Calculated properties

[vdW-DF2] Sr2HfTiO6 (space group I4/m), -1% biaxial strain in the (001) plane: E(ε) − E(0) = 2.430 meV/atom, average in-plane normal stress (+ tensile, − compressive) = -2.833 GPa
[PET-MAD-S 1.6 (machine-learned potential)] CuSnO2, 2D sheet, +2% uniaxial strain along a shortest lattice vector, other dimensions held: E(ε) − E(0) = 3.459 meV/atom, uniaxial membrane stress (negative in compression) = 1.499 N/m
[r²SCAN] ordered NbAs0.5P0.5 (space group Cc), +0.8% biaxial strain in the (001) plane: E(ε) − E(0) = 2.112 meV/atom, average in-plane normal stress (+ tensile, − compressive) = 2.496 GPa
[PET-OMAD-S (machine-learned potential)] Hf2ZrTiO8 (space group P-42m), -1% biaxial strain in the (001) plane: E(ε) − E(0) = 2.797 meV/atom, average in-plane normal stress (+ tensile, − compressive) = -4.338 GPa
[GGA-PBEsol] cubic double perovskite Ba2MgWO6, -1.6% biaxial strain in the (001) plane: E(ε) − E(0) = 5.742 meV/atom, average in-plane normal stress (+ tensile, − compressive) = -4.254 GPa
[PBE+D3(BJ)] ordered GaSe0.25S0.75 (space group P3m1), -2.4% uniaxial strain along [1-100]: E(ε) − E(0) = 4.205 meV/atom, uniaxial stress σ (positive in tension) = -2.382 GPa
[rev-vdW-DF2] WMoSe2Te2 (space group P3m1), -1.5% biaxial strain in the (0001) plane: E(ε) − E(0) = 6.360 meV/atom, average in-plane normal stress (+ tensile, − compressive) = -2.926 GPa
[PET-OMAD-S (machine-learned potential)] NbS2, sheet, -1.5% biaxial strain in its plane: E(ε) − E(0) = 4.201 meV/atom, average in-plane stress (tensile positive) = -1.463 N/m
[GGA-PBEsol] Hf2Si2PI (space group P4mm), -1% uniaxial strain along [001]: E(ε) − E(0) = 0.523 meV/atom, uniaxial stress σ (positive in tension) = -0.698 GPa
[PBE+D3] LiCuBr2 (space group P-4m2), -0.75% biaxial strain in the (001) plane (remark: doubtful: it relaxed to a cell whose proportions differ from the given one's by over 8%): E(ε) − E(0) = 0.082 meV/atom, average in-plane normal stress (+ tensile, − compressive) = -0.080 GPa
[SevenNet-l3i5 (machine-learned potential)] Cu3In2AlO6 (space group P-3m1), -0.5% biaxial strain in the (10-10) plane: E(ε) − E(0) = 0.559 meV/atom, average in-plane normal stress (+ tensile, − compressive) = -1.401 GPa
[GGA-PBEsol] InGa6As7 (space group R3m), +1.6% biaxial strain in the (11-20) plane, other dimensions held: E(ε) − E(0) = 5.501 meV/atom, average in-plane normal stress (+ tensile, − compressive) = 2.396 GPa
[LDA] Cd4Se3Te (space group P3m1), +3% uniaxial strain along [0001]: E(ε) − E(0) = 5.048 meV/atom, uniaxial stress σ (positive in tension) = 1.912 GPa
[PET-OMat-S (machine-learned potential)] mawbyite (H2PbFe2As2O10), -2% biaxial strain in the (100) plane: E(ε) − E(0) = 5.291 meV/atom, average in-plane normal stress (+ tensile, − compressive) = -3.661 GPa
[GGA-PBEsol] BiSbTe3, 2D sheet, +1.5% biaxial strain in its plane: E(ε) − E(0) = 2.941 meV/atom, average in-plane stress (tensile positive) = 1.063 N/m
[PET-MAD-S 1.6 (machine-learned potential)] Ti4C3N (space group Pm-3m), -0.8% biaxial strain in the (001) plane: E(ε) − E(0) = 2.539 meV/atom, average in-plane normal stress (+ tensile, − compressive) = -5.076 GPa